Simulation summary

Crystal & Symmetry & Functional & Result \\
\hline
MgMo3S4 & P-1 & r2SCAN & static dielectric constant κ 19.2 \\
LaPtSbO$_{6}$ & P312, #149 & r2SCAN & frequency of the strongest IR mode 497 cm⁻¹; intensity of the strongest IR band 2187 km/mol; sum of infrared (IR) band intensities 6159 km/mol; highest polar LO phonon frequency 685 cm⁻¹ \\